Sr2Sc3InO8 [Cm]; r2SCAN; mean clamped-ion dielectric constant: 4.187; n_avg (long-wavelength limit, mean over directions): 2.046
CsKWO2F4 [Cm], under biaxial strain of +3% in the (001) plane, other dimensions fixed; PBEsol; mean clamped-ion dielectric constant: 2.437; n_avg (long-wavelength limit, mean over directions): 1.561
Hf2N2S [I4/mmm]; PBEsol; mean clamped-ion dielectric constant: 6.300; n_avg (long-wavelength limit, mean over directions): 2.510
Na3BrI2 [I4/mmm]; r2SCAN; mean clamped-ion dielectric constant: 3.014; n_avg (long-wavelength limit, mean over directions): 1.736; linear birefringence (e-ray index minus o-ray index): -0.007
Sr2SiO4 [Fddd]; PBEsol; mean clamped-ion dielectric constant: 3.131; n_avg (long-wavelength limit, mean over directions): 1.769; vs observed: Sr2SiO4 (monoclinic, P21/c): refractive index = 1.728 (at 589 nm, least principal value)
Ba3Br5Cl [Amm2]; PBEsol; mean clamped-ion dielectric constant: 3.800; n_avg (long-wavelength limit, mean over directions): 1.950
Na3Sr3AsSb2 [P-62m], pressurized to 4.5 GPa; PBEsol (remark: doubtful); mean clamped-ion dielectric constant: 9.347; n_avg (long-wavelength limit, mean over directions): 3.057
HfZr2SiC4 [P3m1], +1.5% biaxial strain in the (11-20) plane, other dimensions held; r2SCAN (remark: doubtful); mean clamped-ion dielectric constant: 12.32; n_avg (long-wavelength limit, mean over directions): 3.510
BaSrZr2O6 [I-42m]; r2SCAN+D3(BJ)-ATM; mean clamped-ion dielectric constant: 4.373; n_avg (long-wavelength limit, mean over directions): 2.091; linear birefringence (e-ray index minus o-ray index): 0.021
Cs4AgAuPAs [Cm]; r2SCAN+D4 (remark: doubtful); mean clamped-ion dielectric constant: 6.225; n_avg (long-wavelength limit, mean over directions): 2.495
MgZn2In2O6 [R3m], -1% biaxial strain parallel to (11-20); PBEsol (remark: doubtful); mean clamped-ion dielectric constant: 4.679; n_avg (long-wavelength limit, mean over directions): 2.163
CaGeAs2O8 [C2/m]; PBEsol; mean clamped-ion dielectric constant: 3.497; n_avg (long-wavelength limit, mean over directions): 1.870
In2Al2GaP4As [Imm2]; r2SCAN+D3(BJ); mean clamped-ion dielectric constant: 8.887; n_avg (long-wavelength limit, mean over directions): 2.981
wurtzite-stannite MgCu2SiS4, +1.5% biaxial strain parallel to (001); r2SCAN+D4; mean clamped-ion dielectric constant: 5.980; n_avg (long-wavelength limit, mean over directions): 2.445
MgCdHg2S4 [Pm]; SOGGA11; mean clamped-ion dielectric constant: 5.539; n_avg (long-wavelength limit, mean over directions): 2.353
Ba2BeN2 [I4/mmm], -0.75% [100] uniaxial strain; PBEsol+D3(BJ) (remark: doubtful); mean clamped-ion dielectric constant: 6.877; n_avg (long-wavelength limit, mean over directions): 2.622
Cs2Li2ThO4 [C2/m], on the lattice of Rb2Li2ThO4; HLE16; mean clamped-ion dielectric constant: 3.103; n_avg (long-wavelength limit, mean over directions): 1.762
Rb2P2SO5 [Imm2]; LDA; mean clamped-ion dielectric constant: 2.442; n_avg (long-wavelength limit, mean over directions): 1.563
CaTa2O6 [Imm2]; r2SCAN+D3(BJ); mean clamped-ion dielectric constant: 4.848; n_avg (long-wavelength limit, mean over directions): 2.202
Zn4As2IBr [I-4], -0.8% biaxial strain parallel to (100); PBEsol (remark: doubtful); mean clamped-ion dielectric constant: 7.895; n_avg (long-wavelength limit, mean over directions): 2.810
K2Ca2BiAs [P4mm]; r2SCAN+D3(BJ)-ATM; mean clamped-ion dielectric constant: 5.723; n_avg (long-wavelength limit, mean over directions): 2.392
KLuRuH6 [F-43m]; HLE16; mean clamped-ion dielectric constant: 4.705; n_avg (long-wavelength limit, mean over directions): 2.169; linear birefringence (e-ray index minus o-ray index): 0.000
K2MgZnAu2Se4 [C222]; PBEsol; mean clamped-ion dielectric constant: 6.008; n_avg (long-wavelength limit, mean over directions): 2.451
Ca2MgN2 [Cc]; r2SCAN; mean clamped-ion dielectric constant: 5.989; n_avg (long-wavelength limit, mean over directions): 2.447
SrO2 [Immm]; LDA; mean clamped-ion dielectric constant: 3.286; n_avg (long-wavelength limit, mean over directions): 1.813
SrCa3Te4 [Cmmm]; PBEsol; mean clamped-ion dielectric constant: 6.702; n_avg (long-wavelength limit, mean over directions): 2.589
Zn4Al3GaAs4O4 [P1]; HLE16; mean clamped-ion dielectric constant: 6.611; n_avg (long-wavelength limit, mean over directions): 2.571
CuNbO3 [C2/m], +1.5% biaxial strain in the (100) plane; r2SCAN (remark: doubtful); mean clamped-ion dielectric constant: 5.694; n_avg (long-wavelength limit, mean over directions): 2.386
BeCd3Se2Te2 [Fmm2]; SG4 (remark: doubtful); mean clamped-ion dielectric constant: 8.224; n_avg (long-wavelength limit, mean over directions): 2.868
NaMgBN2 [I-4m2], -1.5% [001] uniaxial strain; LDA; mean clamped-ion dielectric constant: 3.086; n_avg (long-wavelength limit, mean over directions): 1.757; linear birefringence (e-ray index minus o-ray index): 0.231
Ge4SSeTe2 [R3m]; EV93 (remark: doubtful); mean clamped-ion dielectric constant: 24.70; n_avg (long-wavelength limit, mean over directions): 4.970
Rb2SF4Cl2 [I4/m]; PBEsol+D3(BJ); mean clamped-ion dielectric constant: 2.555; n_avg (long-wavelength limit, mean over directions): 1.598; linear birefringence (e-ray index minus o-ray index): 0.259